W_i (intralayer) in free-standing monolayer 2H-MoS2 / HSE06 hybrid DFT (remark: the same atoms are lower as another defect; such sites, shapes and spins missed their lab check) / net spin moment (charge -1): 1 μB / distance from the W atom to its nearest neighbour, Mo (charge -1): 2.26 Å / Bader charge of the W atom (charge -1): 1.08 e
fluorine–oxygen-vacancy complex in the vicinity of the Ge(001)–Al2O3 interface, 0.4 Å into the amorphous Al2O3 from interface 1, the upper (001) face of Ge against Al2O3 / HSE06 hybrid DFT (remark: one site in one model) / net spin moment (charge state -3): 0.00 μB / length of the F atom's shortest bond, to Al (charge state -3): 1.699 Å / intrinsic atomic orbital (IAO) charge of the F atom (charge state -3): -0.59 e
As_Ga centre near the interface of Al2O3-capped In0.5Ga0.5As(110), 0.9 Å into the In0.5Ga0.5As from interface 2, the lower (110) face of In0.5Ga0.5As against Al2O3, at a site bonded to 3 As + 1 O / HSE06 hybrid DFT (remark: one site in one model) / net spin moment (charge state -1): 1 μB / length of the As atom's shortest bond, to As (charge state -1): 2.452 Å / intrinsic atomic orbital (IAO) charge of the As atom (charge state -1): 0.03 e / largest Hirshfeld spin of one atom, on As (charge state -1): 0.38 μB
In_Si substitutional defect near the amorphous SiO2–amorphous InGaZnO4 interface, model 2, 5.7 Å into the amorphous SiO2 from interface 1, at a site bonded to 4 O / HSE06 hybrid DFT (remark: one site in one model) / net spin moment (charge state 0): 1 μB / length of the In atom's shortest bond, to O (charge state 0): 1.964 Å / intrinsic atomic orbital (IAO) charge of the In atom (charge state 0): 1.40 e / largest Hirshfeld spin of one atom, on O (charge state 0): 0.77 μB
V_O + 2 H near the a-ZrO2/a-Al2O3 interface, 0.1 Å into the amorphous Al2O3 from interface 1 / HSE06 hybrid DFT (remark: one site in one model) / net spin moment (charge state 0): 0.00 μB
V_Ga near the interface of pseudomorphic Al0.5Ga0.5N on GaN(0001), 1.6 Å into the GaN from interface 2, the N face, (000-1), of GaN against Al0.5Ga0.5N, at a site bonded to 4 N / HSE06 hybrid DFT (remark: one site in one model) / net spin moment (charge state -1): 2 μB / shortest distance across the vacancy, N-N (charge state -1): 3.46 Å / largest Hirshfeld spin of one atom, on N (charge state -1): 0.74 μB
Si dangling bond (backed by three Si) with added S near the interface of SiO2 on Si0.75Ge0.25(001) strained to Si, 0.8 Å into the Si0.75Ge0.25 from interface 2 / HSE06 hybrid DFT (remark: one site in one model; the passivant also bonds to other atoms; its depth differs with its charge) / net spin moment (charge state -1): 0.00 μB / length of the S atom's shortest bond, to Si (charge state -1): 2.041 Å / intrinsic atomic orbital (IAO) charge of the S atom (charge state -1): -0.52 e
interstitial H near the interface of HfSiO4 on Si(001), 7.9 Å into the Si from interface 2, the lower (001) face of Si against HfSiO4, bonded to 2 Si at charge +1, bonded to 1 Si at charge -1 / HSE06 hybrid DFT (remark: one site in one model) / net spin moment (charge state -1): 0.00 μB / length of the H atom's shortest bond, to Si (charge state -1): 1.679 Å / intrinsic atomic orbital (IAO) charge of the H atom (charge state -1): -0.24 e
O_i near a-Al2O3 on β-Ga2O3(-201), 4.2 Å into the β-Ga2O3 from interface 1, bonded to 2 O at charge +2, bonded to 3 Ga at charge -2 / HSE06 hybrid DFT (remark: one site in one model) / net spin moment (charge state 0): 0.00 μB / length of the O atom's shortest bond, to O (charge state 0): 1.414 Å / intrinsic atomic orbital (IAO) charge of the O atom (charge state 0): -0.42 e
S on N's site with added H near the interface of Al2O3 on GaN(0001), 4.1 Å into the GaN from interface 1, the Ga face, (0001), of GaN against Al2O3 / HSE06 hybrid DFT (remark: one site in one model; its depth differs with its charge) / net spin moment (charge state +2): 0.00 μB
N_O defect near the interface between amorphous HfO2 and the amorphous InGa3Zn2O8 beneath it, 0.6 Å into the amorphous InGa3Zn2O8 from interface 1, at a site bonded to 1 Ga + 1 Hf + 1 Zn / HSE06 hybrid DFT (remark: one site in one model) / net spin moment (charge state +5): 0.00 μB / length of the N atom's shortest bond, to O (charge state +5): 1.211 Å / intrinsic atomic orbital (IAO) charge of the N atom (charge state +5): 0.26 e
V_PH complex close to the In0.5Ga0.5As(pseudomorphic)/InP(001) interface, 2.3 Å into the InP from interface 1 / HSE06 hybrid DFT (remark: one site in one model) / net spin moment (charge state -1): 1 μB / length of the H atom's shortest bond, to In (charge state -1): 1.831 Å / intrinsic atomic orbital (IAO) charge of the H atom (charge state -1): -0.15 e / largest Hirshfeld spin of one atom, on In (charge state -1): 0.28 μB
In on Hf's site near the interface of amorphous HfO2 on amorphous InGaZn4O7, 6.0 Å into the amorphous HfO2 from interface 2, at a site bonded to 6 O / HSE06 hybrid DFT (remark: one site in one model) / net spin moment (charge state +1): 0.00 μB / length of the In atom's shortest bond, to O (charge state +1): 2.015 Å / intrinsic atomic orbital (IAO) charge of the In atom (charge state +1): 1.16 e
an O vacancy with added S near the interface of amorphous Al2O3 on amorphous In3GaZn2O8, 0.4 Å into the amorphous In3GaZn2O8 from interface 1 / HSE06 hybrid DFT (remark: one site in one model; the passivant doesn't stay bonded at the defect; its depth differs with its charge) / net spin moment (charge state +6): 0.00 μB / length of the S atom's shortest bond, to O (charge state +6): 1.506 Å / intrinsic atomic orbital (IAO) charge of the S atom (charge state +6): 1.68 e
O on C's site near the interface of SiO2 on the polar faces of 4H-SiC, 0.1 Å into the amorphous SiO2 from interface 2, the C face, (000-1), of 4H-SiC against SiO2, at a site bonded to 4 Si / HSE06 hybrid DFT (remark: one site in one model) / net spin moment (charge state +2): 0.00 μB / length of the O atom's shortest bond, to Si (charge state +2): 1.828 Å / intrinsic atomic orbital (IAO) charge of the O atom (charge state +2): -0.78 e
N-decorated V_O near the interface between the (001) face of monoclinic HfO2 and amorphous SiO2, 1.5 Å into the monoclinic HfO2 from interface 1 / HSE06 hybrid DFT (remark: one site in one model) / net spin moment (charge state -1): 0.00 μB / length of the N atom's shortest bond, to Hf (charge state -1): 1.991 Å / intrinsic atomic orbital (IAO) charge of the N atom (charge state -1): -0.90 e
interstitial W atom in hydrogenated amorphous silicon containing 10 at.% hydrogen, charge 0, mean over cells' lowest sites / r2SCAN meta-GGA (remark: a learned potential made the glass) / net spin moment: 0.0 μB
single-atom Al adsorbate on the Se face of unsupported Janus 2H WSSe monolayer / HSE06 hybrid DFT (remark: the spin is unsure; such sites, shapes and spins missed their lab check) / net spin moment (charge -1): 0.0 μB
an O vacancy near the interface of amorphous SiO2 on β-Ga2O3(-201), 4.2 Å into the amorphous SiO2 from interface 2, at a site bonded to 2 Si / HSE06 hybrid DFT (remark: one site in one model) / net spin moment (charge state +2): 0.00 μB / shortest distance across the vacancy, Si-Si (charge state +2): 5.22 Å
Si replacing a dangling-bond Al atom whose three back-bonds go to N, near the Si3N4/Al0.25Ga0.75N interface on the polar faces of Al0.25Ga0.75N, 0.7 Å into the Al0.25Ga0.75N from interface 1, the metal face, (0001), of Al0.25Ga0.75N against Si3N4 / HSE06 hybrid DFT (remark: one site in one model) / net spin moment (charge state -1): 1 μB / length of the Si atom's shortest bond, to N (charge state -1): 1.876 Å / intrinsic atomic orbital (IAO) charge of the Si atom (charge state -1): 0.65 e / largest Hirshfeld spin of one atom, on Ga (charge state -1): 0.36 μB
interface-adjacent H interstitial at the coherent Al0.25Ga0.75As/GaAs(001) heterointerface, 2.8 Å into the Al0.25Ga0.75As from interface 1, bonded to 1 As + 1 Ga at charge +1, bonded to 1 Al at charge -1 / HSE06 hybrid DFT (remark: one site in one model) / net spin moment (charge state 0): 1 μB / length of the H atom's shortest bond, to Ga (charge state 0): 1.671 Å / intrinsic atomic orbital (IAO) charge of the H atom (charge state 0): -0.07 e / largest Hirshfeld spin of one atom, on As (charge state 0): 0.33 μB
V_N defect in the interface region of Al2SiO5 on GaN(0001), 1.5 Å into the GaN from interface 1, the Ga face, (0001), of GaN against Al2SiO5, at a site bonded to 4 Ga / HSE06 hybrid DFT (remark: one site in one model; the defect moves or rebonds away from this site) / net spin moment (charge state +2): 1 μB / shortest distance across the vacancy, Ga-Ga (charge state +2): 3.21 Å / largest Hirshfeld spin of one atom, on Ga (charge state +2): 0.47 μB
C_O-H complex near the a-HfO2/a-In2O3 interface, 6.4 Å into the amorphous In2O3 from interface 1 / HSE06 hybrid DFT (remark: one site in one model) / net spin moment (charge state +5): 0.00 μB
Zr on Si's site near the interface of Hf0.5Zr0.5O2/SiO2 on Si(001), 0.8 Å into the amorphous SiO2 from interface 3, the second interface of SiO2 with Hf0.5Zr0.5O2, at a site bonded to 4 O / HSE06 hybrid DFT (remark: one site in one model) / net spin moment (charge state 0): 0.00 μB / length of the Zr atom's shortest bond, to O (charge state 0): 1.901 Å / intrinsic atomic orbital (IAO) charge of the Zr atom (charge state 0): 1.61 e